Computed values

1. tetragonal MnPd5Zn2 (#139): r2SCAN Vzz(Mn) -0.03 ×10²¹ V/m², Vzz(Zn) -0.98 ×10²¹ V/m², zinc electric field gradient (EFG) asymmetry parameter 0.00, magnitude of CQ(Zn) 2.89 MHz, frequency of the uppermost Zn NQR line 0.867 MHz